First-principles data

r2SCAN+rVV10 predicts that the point defect Ga_{Se}× (site 2 of 3) in trigonal In4Ga2Te3Se3 (No. 156) (supercell size: 36 atoms, reference: pure elements) has a ΔEf of 3.17 eV.